- Sr₂PbNbO₆ (I4/m, no. 87): PBEsol (remark: doubtful: it includes the strain energy of another functional's geometry) formation energy -2.48 eV per atom
- Na2S (P63/mmc): LDA formation energy -1.07 eV per atom [measured: Na2S (Fm-3m): formation enthalpy -89.8 kcal/mol, or -1.3 eV/atom (291 K)]
- MgCdPb₂O₄ (Pm, no. 6): PBE formation energy -1.40 eV per atom
- Ga5AlAs6 (Pmm2): revPBE+D3 (remark: doubtful: it includes the strain energy of another functional's geometry) formation energy -0.39 eV per atom
- KLaHf₂O₆ (Amm2, no. 38): LDA (remark: doubtful: it includes the strain energy of another functional's geometry) formation energy -3.59 eV per atom
- Fe₂PI (R3̄m, no. 166): PBEsol formation energy -0.11 eV per atom
- Ge2P2Te, sheet: PBEsol formation energy 0.15 eV per atom
- V₂AgB₂ (Cmcm, no. 63): PBE formation energy -0.22 eV per atom
- LiGdOS (P4/nmm, no. 129): MACE-MPA-0 (machine-learned potential) formation energy -2.47 eV per atom
- Cu₅AgSn₂ (Pmm2, no. 25): BLYP formation energy 0.14 eV per atom
- MgZnSn₂O₆ (R3, no. 146): PBE+D3 formation energy -1.73 eV per atom
- CuFeOS (Pm, no. 6): PBEsol formation energy -0.55 eV per atom